DFT results

compound; space group; method; result
tetragonal AgIn2Rh; #123; DFT (r2SCAN); resistivity–mean free path product along the worst axis 13.4 ×10⁻¹⁶ Ω m²
Mg2Rh2PdZn5; P4/mbm; DFT (r2SCAN); "hyperbolic bandwidth 0.00 eV; average interband dielectric loss factor ε″ over the 800–2500 nm band 38"
cubic Bi12CaIr4; #204; r2SCAN+rVV10; bulk modulus K 87 GPa
monoclinic NH4FePO4·H2O; #7; r2SCAN+U+rVV10; single-crystal elastic constant C46 2.7 GPa
half-Heusler AsCdLi; -; GW (G0W0 from r2SCAN); computed bandgap energy 0.7 eV
trigonal CaMo2O8Pb; #164; DFT (r2SCAN); "energy above the ground-state hull 85 meV per atom; atomisation energy per atom 5.52 eV atom⁻¹; D_calc 4.40 g cm⁻³; DFT+SOC formation energy -2.249 eV atom⁻¹"
rhombohedral Al2C3Ti5; #166; DFT (r2SCAN); density of electronic states at ε_F 0.31 per eV per atom
hexagonal Rh3Y2Zn; #194; DFT (r2SCAN); "unscreened Drude plasma frequency ħω_p 3.35 eV; minimum unscreened ħω_p over polarizations 3.29 eV; plasmonic figure of merit −ε′/ε″ at 633 nm 0.09; solar energy absorption of an opaque layer 39 %; daylight transmittance of a 10 nm film 20 %; hyperbolic bandwidth 0.00 eV"
tetragonal MoNi2Rh; #119; DFT (r2SCAN); "interband contribution to ε_2 at 3 eV 30; interband contribution to ε_2 at 5 eV 7.4"
tetragonal NbO3Sr; #140; DFT (r2SCAN); "unscreened Drude plasma frequency ħω_p 4.69 eV; ħω of the lowest plasmon 2.22 eV; photon-energy span of the clear window above the plasmon 2.75 eV; plasmonic figure of merit −ε′/ε″ at 633 nm 3.1; solar energy absorption of an opaque layer 37 %; daylight transmittance of a 10 nm film 96 %"
orthorhombic GeMoTi; #59; DFT (r2SCAN); "Ti 3d projected DOS at the Fermi level (states/eV per Ti atom) 0.93; Mo 4d projected DOS at the Fermi level (states/eV per Mo atom) 0.60; Ge 4s projected DOS at the Fermi level (states/eV per Ge atom) 0.008; Ge 4p projected DOS at the Fermi level (states/eV per Ge atom) 0.11"
orthorhombic C5H6Br2N2; #64; r2SCAN+rVV10; electron band mass 7.60 m₀
triclinic CeCl8Cu2Na; #2; r2SCAN+U; "hole effective mass m_h* at 5° from [100] 4.3 m₀; effective mass of holes at 14° to the b-axis 15 m₀; effective hole mass along a direction tilted 11° from the normal to the a–b plane 36 m₀"
tetragonal AmBa4O5; #79; DFT (r2SCAN); formation enthalpy -2.8 eV atom⁻¹
orthorhombic Ag11In4Mg9; #65; DFT (r2SCAN); "mean Bader charge on magnesium atoms 1.54 e; mean Bader charge on silver atoms -1.18 e; mean Bader charge on indium atoms -0.21 e"
monoclinic C8H6ClN2S2; #4; r2SCAN+rVV10; computed bandgap energy 1.5 eV